Simulation summary

r2SCAN gives Sn3MgBa4O12 [No. 229] an interband contribution to ε2 at 3 eV of 0.02 and an interband contribution to ε2 at 5 eV of 0.76.